P63/m Ca5P3O12F(11-20) on P21/c Ba3P14(011) by r²SCAN+rVV10 with HSE06 band edges => valence offset (film less substrate) -2.90 eV, conduction offset (film less substrate) 2.21 eV
a-SiO₂ with a TaV overlayer by r2SCAN (remark: a learned potential made the glass) => effective work function 4.15 eV, work function of the parted electrode 3.93 eV, unrelaxed work of separation 2.38 J/m²
Ag(111) [Fm3̄m]/Gd₂Sn₂O₇(110) [Fd3̄m] junction by r²SCAN+rVV10 (remark: this method failed a lab check: work of separation) => work of separation 0.712 J/m²
AlP–In₀.₂₅Ga₀.₇₅P heterointerface, (001) orientation, at the in-plane lattice constant of In₀.₂₅Ga₀.₇₅P by HSE06 with spin–orbit coupling => electron barrier from the first layer into the second 0.632 eV, hole barrier from the first layer into the second -0.536 eV, theoretical first layer's gap 2.09 eV, theoretical second layer's gap 2.18 eV